Calculated properties

revPBE0 run on CuGe2O5 in P-1, on the lattice of CdGe2O5 finished: highest spin moment of any atom = 0.784 Bohr magnetons
LDA run on ReTe₂Cl₁₂ in #2, +2.4% uniaxial strain along [001], other dimensions held finished: highest spin moment of any atom = 1.936 Bohr magnetons
HSE run on Cs₃RbRhO₄ in #8, +1.8% shear strain between [010] and [100] finished: highest spin moment of any atom = 1.705 Bohr magnetons, energy relative to the unstrained structure = 0.230 meV per atom, shear stress component = 0.159 GPa
TASK run on MnTe (manganese(II) telluride) in #136 (remark: not the ground state) finished: highest spin moment of any atom = 4.571 Bohr magnetons; vs experimental value: MnTe (NiAs type, P63/mmc): ordered moment = 5 μB (for Mn)
ωB97X run on Mo2VSe2Te4 in P3m1 finished: highest spin moment of any atom = 1.304 Bohr magnetons
HSE run on zircon-type gadolinium vanadate, +1.5% biaxial strain in the (100) plane finished: highest spin moment of any atom = 6.845 Bohr magnetons
HSE run on Ni₂CrAl₃O₈ in #166 finished: highest spin moment of any atom = 2.910 Bohr magnetons
GGA-PBEsol run on MgCrF₅ in #15, spins parallel finished: highest spin moment of any atom = 2.790 Bohr magnetons